Simulation summary

Au3In5Sb (space group Imm2), (010) surface, 13.9 Å film by GGA-PBEsol -> γ_surf 0.68 J m-2
BaCdBiF (space group P4/nmm), (100) surface, 6.9 Å film by GAM (remark: doubtful: it includes the strain energy of another functional's geometry) -> γ_surf 0.34 J m-2
Y3C (space group R-3m), (11-20) surface, 5.3 Å film by HSE (remark: doubtful: it includes the strain energy of another functional's geometry) -> γ_surf 1.23 J m-2
La2YSc (space group R3m), (11-20) surface, 3.5 Å film by r2SCAN+SOC (remark: doubtful: it includes the strain energy of another functional's geometry) -> γ_surf 1.01 J m-2
Ga2PdRu (space group Fm-3m, no. 225), (110) surface, 10.7 Å thick film by BEEF-vdW (remark: doubtful: it includes the strain energy of another functional's geometry) -> γ_surf 1.03 J m-2
B4Ti3 (space group Immm, no. 71), (100) surface, 7.6 Å thick film by r²SCAN -> γ_surf 3.61 J m-2
Au2CuSn4 (space group C2/m), (110) surface, 7.7 Å film by PET-MAD-S 1.6 (machine-learned potential) -> γ_surf 0.71 J m-2
CoHf6Pd2 (space group Amm2, no. 38), (010) surface, 6.9 Å thick film by PET-OMat-S (machine-learned potential) -> γ_surf 1.40 J m-2
AlCu2Ni (space group I4/mmm, no. 139), (100) surface, 3.5 Å thick film by PET-OMAD-S (machine-learned potential) -> γ_surf 2.04 J m-2
As2BaNiZn (space group I-4m2, no. 119), (100) surface, 8.2 Å thick film by r²SCAN -> γ_surf 0.69 J m-2
BiIn2Ni2 (space group P3m1, no. 156), (11-20) surface, 4.4 Å thick film by GGA-PBEsol -> γ_surf 0.71 J m-2
AlCoLa (space group C2/m, no. 12), (010) surface, 8.9 Å thick film by GGA-PBEsol -> γ_surf 1.44 J m-2
Ge2IrPt (space group P21/m, no. 11), (001) surface, 12.4 Å thick film by r2SCAN+SOC (remark: doubtful: it includes the strain energy of another functional's geometry) -> γ_surf 1.59 J m-2
Au2CaMg (space group R-3m, no. 166), (11-20) surface, 7.0 Å thick film by HSEsol (remark: doubtful: it includes the strain energy of another functional's geometry) -> γ_surf 0.89 J m-2
double perovskite strontium copper tungstate, (100) surface, 10.7 Å thick film by r²SCAN -> γ_surf 1.11 J m-2
N2OTi6 (space group P-31m, no. 162), (10-10) surface, 8.9 Å thick film by r2SCAN+D3(BJ)-ATM -> γ_surf 3.11 J m-2